PBEsol gives cubic Li2O (Fm-3m, no. 225) a theoretical density of 2.058 g cm⁻³, an average nearest-neighbour interatomic distance of 1.986 Å, a lattice parameter a of 4.585 Å and an avg. NN distance at the O site (8 neighbors) of 1.986 Å. Measurements on Li2O (Fm-3m) find a density of 2.013 g/cm³ (given as specific gravity) and a = 4.619 Å (antifluorite).

PET-OMAD-S (machine-learned potential) predicts that B2 RuAl (Pm-3m) (at 6 GPa) (remark: without LO-TO splitting) has a highest-frequency Γ mode without LO–TO splitting of 335 cm⁻¹.